{"formula": "vertical SnS/GaS heterostructure of monolayers", "xc": "r2SCAN+rVV10 with HSE06 band edges", "remark": "this method failed a lab check: barrier for holes", "hole barrier from the lower sheet into the upper [eV]": -1.74}